At the r²SCAN+rVV10 level, the (11-20) surface of Mg2Zn3S4Te in R3m (7.9 Å film) (remark: doubtful: it includes the strain energy of another functional's geometry) shows a specific surface energy of 0.45 J m-2. Measurements on ZrO2 (monoclinic, P21/c) find a mean surface energy of 1.9 J/m² (surface enthalpy, derived from experimental data). According to rigid-ion Morse (force field), orthorhombic-I zirconium dioxide (0 1 0) (5.0 Å thick film) has a specific surface energy of 2.76 J m-2. At the HSE06 level, the (100) surface of ZrNi5B2 in Immm (8.4 Å film) (remark: doubtful: it includes the strain energy of another functional's geometry) shows a specific surface energy of 2.45 J m-2. According to r2SCAN, Tl5Br4I (1 0 0) in No. 12 (13.5 Å thick film) has a specific surface energy of 0.20 J m-2. At the LDA level, Cu7Al3 (1 1 0) in No. 12 (10.7 Å thick film) (remark: doubtful: it includes the strain energy of another functional's geometry) shows a specific surface energy of 1.92 J m-2. At the r2SCAN level, TiWSi (1 0 0) in No. 62 (10.0 Å thick film) shows a specific surface energy of 3.26 J m-2. According to PBEsol, CoAuSn4 (1 0 1) in No. 123 (14.8 Å thick film) has a specific surface energy of 0.60 J m-2. At the r²SCAN+D3(BJ)-ATM level, GaAl2PSb2 (0 1 0) in No. 8 (10.5 Å thick film) shows a specific surface energy of 0.78 J m-2. According to r2SCAN, Hf4Rh3Zn (1 0 0) in No. 139 (11.6 Å thick film) (remark: doubtful: the cells may differ in a second way, such as a distortion that only some of them made, so their differences needn't come from the stated change) has a specific surface energy of 1.63 J m-2. At the PBEsol level, Nb5SiAs2 (1 0 0) in No. 140 (10.0 Å thick film) shows a specific surface energy of 2.13 J m-2. At the HSE06 level, the (100) surface of TaRu in Cmmm (12.2 Å film) (remark: doubtful: it includes the strain energy of another functional's geometry) shows a specific surface energy of 3.27 J m-2. According to HISS, La2WN4 (0 1 0) in No. 70 (8.0 Å thick film) (remark: doubtful: it includes the strain energy of another functional's geometry) has a specific surface energy of 1.50 J m-2. According to HSE06, the (100) surface of BaAl2Te4 in P4/nbm (16.9 Å film) has a specific surface energy of 0.17 J m-2. At the HSE06 level, Zr2BTe (11-20) in No. 194 (9.0 Å thick film) (remark: doubtful: it includes the strain energy of another functional's geometry) shows a specific surface energy of 1.82 J m-2. At the r2SCAN level, CsCrSe2 (11-20) in No. 166 (9.6 Å thick film) shows a specific surface energy of 0.39 J m-2. At the MACE-MPA-0 (machine-learned potential) level, BaSr4O5 (0 1 0) in No. 12 (3.7 Å thick film) shows a specific surface energy of 0.82 J m-2. According to r²SCAN+D3(BJ)-ATM, Ag5Al3 (11-20) in No. 160 (5.8 Å thick film) (remark: doubtful: it includes the strain energy of another functional's geometry) has a specific surface energy of 1.20 J m-2. According to MACE-MPA-0 (machine-learned potential), Pt2Ag (0001) in No. 164 (14.0 Å thick film) has a specific surface energy of 0.98 J m-2. At the PBEsol level, Zr3ZnO (1 1 0) in No. 63 (9.7 Å thick film) shows a specific surface energy of 2.00 J m-2. According to PBEsol, L12 TaRh3 (1 1 1) in No. 221 (8.9 Å thick film) has a specific surface energy of 2.76 J m-2. At the r2SCAN level, Ag2Cr2TiSe6 (10-11) in No. 162 (8.3 Å thick film) (remark: doubtful: it includes the strain energy of another functional's geometry) shows a specific surface energy of 0.58 J m-2. At the PBEsol+SOC level, the (010) surface of MnFe2Ga in Immm (4.0 Å film) shows a specific surface energy of 2.27 J m-2. At the PBEsol level, the (100) surface of GaAl4As5 in I-4m2 (6.0 Å film) shows a specific surface energy of 0.84 J m-2. At the r2SCAN level, Sc5Rh6Ga (0 0 1) in No. 71 (20.0 Å thick film) shows a specific surface energy of 1.88 J m-2.